Computed values

Crystal  Symmetry  Theory  Result
CaFeSbO5  C2/c  r²SCAN+U  Néel temperature 52 K; mean-field ordering temperature 70 K; T$_{CW}$ -74 K; magnon energy bandwidth 7.7 meV; max. magnon speed 4.6 km/s; smallest spin wave velocity 2.3 km/s
As3 Sb1 Te4 Y8  No. 166  r²SCAN+rVV10  reflectivity (450 nm) 31 %; reflectivity (550 nm) 26 %; reflectivity (633 nm) 24 %; reflectivity (650 nm) 23 %